First-principles data

[DFT (PBEsol)] Li2NiO8W2 (P-1, no. 2): maximum distance from Ni to its first-shell neighbors = 2.118 Å
[DFT (PBE)] Cu5La2Ni5 (Amm2, no. 38), ε_biax = -1.5% in the (001) plane: maximum distance from Ni to its first-shell neighbors = 3.038 Å, (001) out-of-plane strain = 1.499 %